DFT results

r2SCAN gives an ordered substitutional alloy with Si occupying 1/16 of the Ge sites in germanium (space group Fd-3m) (R3m Ge15Si cell, zero net charge, [111] tensile loading, transverse and shear stresses relaxed) a distance between the Ge-Ge neighbours that the load stretches most (at 12.5% tensile strain) of 2.722 Å, a distance between the Ge-Ge neighbours that the load stretches most (at 15% tensile strain) of 2.792 Å, a distance between the Ge-Ge neighbours that the load stretches most (at 17.5% tensile strain) of 2.875 Å and a distance between the Ge-Ge neighbours that the load stretches most (at 20% tensile strain) of 2.960 Å.